LAK on r²SCAN geometries gives an In atom (neighbours O at 2.11, 2.14, 2.14, 2.17 and 2.27 Å; H at 2.18 Å; nearest metal Zn at 3.03 Å; 2.18 Å from the defect) at interstitial H (charge 0; as H on metal; nearest metals Zn at 1.7 Å, In at 2.2 Å, Zn at 2.3 Å, Zn at 2.7 Å and In at 3.2 Å) in amorphous indium-zinc oxide (1:2 In:Zn) (remark: a learned potential made the glass; the structure isn't a minimum in HSE06; this form is never the stable one in HSE06) a site-projected s spin magnetisation (PAW sphere) of -0.005 electrons, an atomic p spin population (PAW sphere) of -0.005 electrons and a d component of the site-projected spin magnetisation (PAW sphere) of 0.006 electrons.